{"formula": "ScAl7N8", "sg": "Cm, no. 8", "case": "Ir atom occupying a Sc lattice site (Ir_Sc), an ordered alloy", "xc": "DD-RSH-CAM", "distance between Ir and its nearest neighbor N in the +3 charge state [Å]": 1.84, "off-center displacement of Ir (charge state +3) [Å]": 0.07, "distance between Ir and its nearest neighbor N in the +2 charge state [Å]": 1.90, "off-center displacement of Ir (charge state +2) [Å]": 0.10, "distance between Ir and its nearest neighbor N in the +1 charge state [Å]": 1.96, "off-center displacement of Ir (charge state +1) [Å]": 0.14}